DFT results

Compound, Space group, Case, Functional, Remark, Enthalpy of formation [eV/atom]
Nb2SSe3, "P3m1, no. 156", -, r²SCAN+rVV10, -, -1.0
ScAu4As2, "P42/mnm, no. 136", -, DFT-LDA, doubtful: it includes the strain energy of another functional's geometry, -0.1
Ca3In2O6, "I4/mmm, no. 139", -, r²SCAN+rVV10, doubtful: it includes the strain energy of another functional's geometry, -2.5
PtAs, "P63/mmc, no. 194", -, DFT (PBEsol), -, -0.3
AlGa3TeSeS2, "P1, no. 1", "P1 ordering, 50% unlike pairs", r²SCAN+D3(BJ), -, -0.7
Zr3TaCr8, "R3m, no. 160", -, HSE06 hybrid DFT, -, 0.7
AgAl2S3I, "Cm, no. 8", -, HSE06 hybrid DFT, -, -1.0
TiZnCu, P6/mmm, -, TM, doubtful: it includes the strain energy of another functional's geometry, -0.2
NiTlSe, "C2/m, no. 12", -, r2SCAN meta-GGA, -, -0.3
Mg2Hg6S5Se3, "P3m1, no. 156", -, r2SCAN meta-GGA, doubtful, -0.5
PdTaF6, "Fm-3m, no. 225", -, r2SCAN meta-GGA, -, -2.7
Pt3SSe3Te2, "Cm, no. 8", -, HSE06 hybrid DFT, doubtful: it includes the strain energy of another functional's geometry, -0.4